According to HSE06-D3(BJ)//r2SCAN+rVV10, the reaction O-[C4H12NSi]* + MoOF4 → O-MoOF3* + [C4H12NSi]F at a full inhibitor layer of bis(dimethylamino)dimethylsilane (bound by SiMe2(NMe2)2 + H* → SiC4H12N* + C2H7N; 2.1 per nm²), less one molecule per cell, on amorphous SiO<sub>2</sub> film surface with an areal OH density of 4.1/nm² (simulation cell cross-section 1.45 nm²) (remark: not checked against measurements; an unconfirmed saddle; one patch of a glass that a learned potential made; the reference layer relaxed to a lower form; the slab has a lower form) has a transition-state energy (relative to the separated reactants) of 0.56 eV. According to r2SCAN + one-dimensional multiphonon theory with HSE06 coupling, a Cr-for-Ga substitution in InGaZnO<sub>4</sub> (indium gallium zinc oxide) in P2/m (no cation disorder, net spin moment per supercell 2 μB in charge state +1 and 3 μB in charge state 0) (remark: from an extrapolated curve; such values missed their lab check badly, and real capture can be far faster) has a direct multiphonon capture cross-section at 300 K (hole capture at charge 0) of 1.4e-15 cm². At the harmonic transition-state theory on r2SCAN+rVV10//rev-vdW-DF2 level, the reaction Ru(cymene)(chd)* → Ru(cyclo[C(CH(CH3)2)CHCHC(CH2)CHCH])(chd)* + H* on Ru(0001) precovered with 5.7 NH per nm² (1.59 nm² cell, chd: 1,3-cyclohexadiene, cymene: p-cymene) (remark: the same calculation in rev-vdW-DF2 missed its lab check on clean surfaces' barriers; any barrier to entering the layer is left out; may be too fast, as any rise to the separated fragments isn't counted) shows a log10 of the reaction probability per collision from the gas (300 °C, if the layer doesn't block it) of 0.0.